Simulation summary

Compound	Case	Functional	Remark	BDE_298 [kJ mol⁻¹]	ΔGr at 298 K and 1 bar [kJ mol⁻¹]	ΔGr at 500 K and 1 bar [kJ mol⁻¹]	ΔGr at 700 K and 1 bar [kJ mol⁻¹]
the gas-phase reaction MoO2(Me-amd)2 → MoO(Me-amd)2 + O	Me-amd: N,N'-dimethylacetamidinato	ωB97M-V//PBE0-D3(BJ)	not checked against measurements; unsure, as CCSD(T) disagrees	466.7	428	401	374